First-principles data

* rhombohedral Zr₂Hf₂C₃N (space group R3m), +0.75% uniaxial strain along [0001]: DFT-r2SCAN average DOS within approximately ±0.2 eV of the Fermi level 0.149 states/eV per atom
* rhombohedral ZnCdTe₂ (space group R3m): DFT-PBE volume 32.8 Å^3/atom
* trigonal Sn₃Se₂Te (space group P3̄m1): DFT-PBE (remark: without LO-TO splitting) highest phonon wavenumber at q = 0 (without LO–TO splitting) 146 cm^-1
* trigonal GaIn₃Te₂Se₂ (space group P3m1): optB88-vdW (remark: doubtful: it includes the strain energy of another functional's geometry) formation energy per atom -0.41 eV atom⁻¹